compound & space group & system & functional & remark & result \\
\hline
W$_{4}$VGe$_{3}$Si$_{7}$ & Cm, No. 8 & - & r²SCAN+SOC & - & density of states within about 0.4 eV of the Fermi level 0.233 states/eV per atom \\
Ta3NbSe10 & P4mm & - & optB88-vdW & - & density of states within about 0.4 eV of the Fermi level 0.516 states/eV per atom \\
HfWS2Se2 & P3m1 & at 0.5 GPa & optB88-vdW & - & density of states within about 0.4 eV of the Fermi level 0.186 states/eV per atom \\
InAlSc$_{2}$Y$_{2}$Sb$_{6}$ & P2/m, No. 10 & - & DFT (r2SCAN) & - & density of states within about 0.4 eV of the Fermi level 0.360 states/eV per atom \\
Ir$_{4}$Mo$_{2}$NbTaSi$_{4}$ & Pm, No. 6 & - & DFT (PBEsol) & - & density of states within about 0.4 eV of the Fermi level 0.528 states/eV per atom; spin polarisation near the Fermi level 1.82 %; largest spin moment on one atom 0.344 μB \\
V$_{2}$NbTaN$_{4}$ & Pm, No. 6 & uniaxial strain ε = -1.5% along [100] & DFT (PBE) & - & density of states within about 0.4 eV of the Fermi level 0.173 states/eV per atom; energy relative to the unstrained cell 4.069 meV/atom; uniaxial stress, positive in tension -8.707 GPa \\
Ni$_{3}$Co$_{2}$Si$_{10}$ & I4/mmm, No. 139 & (001)-plane biaxial strain: -4.5% & DFT (PBEsol) & - & density of states within about 0.4 eV of the Fermi level 0.216 states/eV per atom; energy relative to the unstrained cell 39.59 meV/atom; mean in-plane stress, positive in tension -11.36 GPa \\
Mo$_{2}$WN$_{3}$ & Cm, No. 8 & - & DFT (PBE) & - & density of states within about 0.4 eV of the Fermi level 0.471 states/eV per atom; energy relative to the C2/m order with 50% unlike pairs 0.707 meV/atom \\
Fe$_{7}$Ge$_{4}$ & P-6m2, No. 187 & (11-20)-plane biaxial strain: -1% & DFT (PBE) & - & density of states within about 0.4 eV of the Fermi level 0.836 states/eV per atom; spin polarisation near the Fermi level -32.58 %; largest spin moment on one atom 2.320 μB; energy relative to the unstrained cell 2.015 meV/atom; mean in-plane stress, positive in tension -2.614 GPa \\
TiHf$_{5}$N$_{6}$ & P4/mmm, No. 123 & - & DFT (r2SCAN) & - & density of states within about 0.4 eV of the Fermi level 0.323 states/eV per atom \\
TaTiO$_{4}$ & Cmc2$_{1}$, No. 36 & at a pressure of 5 GPa & DFT (r2SCAN) & - & density of states within about 0.4 eV of the Fermi level 0.300 states/eV per atom; spin polarisation near the Fermi level 83.66 %; largest spin moment on one atom 0.893 μB \\
ReTaSi & Ima2, No. 46 & (100)-plane biaxial strain: +1.5% & DFT (r2SCAN) & - & density of states within about 0.4 eV of the Fermi level 0.434 states/eV per atom; energy relative to the unstrained cell 7.609 meV/atom; mean in-plane stress, positive in tension 5.133 GPa \\
W5Ge3 & P63/mcm & +0.75% biaxial strain in the (0001) plane & rev-vdW-DF2 & - & density of states within about 0.4 eV of the Fermi level 0.694 states/eV per atom \\
YFeAsS & P4/nmm, No. 129 & AFM stacking of FM (001) layers & SCAN & - & density of states within about 0.4 eV of the Fermi level 0.339 states/eV per atom; largest spin moment on one atom 2.374 μB \\
MoNb5CN5 & P3m1 & at 8 GPa & TPSS & - & density of states within about 0.4 eV of the Fermi level 0.478 states/eV per atom \\
MgNi2AgGe2 & Pmn21 & - & DFT (PBE) & - & density of states within about 0.4 eV of the Fermi level 0.407 states/eV per atom \\
NbW$_{3}$S$_{8}$ & P-6m2, No. 187 & (0001)-plane biaxial strain: +1.5% & GFN1-xTB (tight binding) & - & density of states within about 0.4 eV of the Fermi level 0.259 states/eV per atom; energy relative to the unstrained cell 5.124 meV/atom; mean in-plane stress, positive in tension 3.062 GPa \\
W$_{8}$Ni$_{3}$Co & Pm-3m, No. 221 & - & revPBE & - & density of states within about 0.4 eV of the Fermi level 1.176 states/eV per atom; spin polarisation near the Fermi level -10.98 %; largest spin moment on one atom 1.117 μB \\
CrTaC2 & R-3m & spins ferromagnetic & DFT (r2SCAN) & - & density of states within about 0.4 eV of the Fermi level 0.317 states/eV per atom; spin polarisation near the Fermi level 30.51 %; largest spin moment on one atom 2.357 μB \\
Ni$_{3}$Co$_{4}$Fe$_{7}$ & P4/mmm, No. 123 & - & DFT (PBE) & - & density of states within about 0.4 eV of the Fermi level 1.047 states/eV per atom; spin polarisation near the Fermi level -69.68 %; largest spin moment on one atom 2.707 μB \\
Ti$_{8}$C$_{5}$ & R-3m, No. 166 & (0001)-plane biaxial strain: -2.25% & AM05 & - & density of states within about 0.4 eV of the Fermi level 0.499 states/eV per atom \\
Cu$_{3}$Fe & P4/mmm, No. 123 & - & revPBE & - & density of states within about 0.4 eV of the Fermi level 0.954 states/eV per atom; largest spin moment on one atom 2.764 μB \\
BaCo2AsPO8 & R3 & -3% biaxial strain in the (0001) plane, other dimensions held & DFT (PBE) & doubtful & density of states within about 0.4 eV of the Fermi level 0.294 states/eV per atom; spin polarisation near the Fermi level -99.12 %; energy relative to the unstrained cell 17.96 meV/atom \\
Pd$_{8}$Ge$_{3}$Si & P-6m2, No. 187 & in the Ni$_{8}$Ge$_{3}$Si lattice & DFT (r2SCAN) & - & density of states within about 0.4 eV of the Fermi level 0.299 states/eV per atom \\
NbTaHf$_{2}$C$_{4}$ & Imma, No. 74 & Imma ordering, 46% unlike pairs & DFT (PBEsol) & - & density of states within about 0.4 eV of the Fermi level 0.282 states/eV per atom; energy relative to the P2/m order -0.477 meV/atom \\
AuSn2 & Pbca & +1.5% biaxial strain in the (001) plane & DFT (PBE) & - & density of states within about 0.4 eV of the Fermi level 0.398 states/eV per atom; energy relative to the unstrained cell 3.491 meV/atom; mean in-plane stress, positive in tension 1.550 GPa \\
Ge$_{2}$Si$_{5}$C$_{5}$ & P3m1, No. 156 & - & rev-vdW-DF2 & - & density of states within about 0.4 eV of the Fermi level 0.213 states/eV per atom \\
Pd2Si & Pnnm & at 5 GPa & r²SCAN+rVV10 & - & density of states within about 0.4 eV of the Fermi level 0.405 states/eV per atom \\
CoNi4Si10 & R-3m & -1.5% uniaxial strain along [0001] & WC & - & density of states within about 0.4 eV of the Fermi level 0.222 states/eV per atom \\
SnFe$_{6}$Ge$_{2}$Si$_{3}$ & P3m1, No. 156 & uniaxial strain ε = +3.6% along [0001] & DFT (PBE) & - & density of states within about 0.4 eV of the Fermi level 0.808 states/eV per atom; spin polarisation near the Fermi level -55.52 %; largest spin moment on one atom 1.294 μB \\
Ni$_{4}$Co$_{3}$Si$_{4}$ & P3m1, No. 156 & in the Co$_{3}$Ni$_{4}$Ge$_{4}$ lattice & DFT (LDA) & - & density of states within about 0.4 eV of the Fermi level 0.796 states/eV per atom \\
WMo2VS8 & P3m1 & +3% biaxial strain in the (0001) plane & DFT (r2SCAN) & - & density of states within about 0.4 eV of the Fermi level 0.110 states/eV per atom; spin polarisation near the Fermi level -27.92 %; largest spin moment on one atom 0.971 μB \\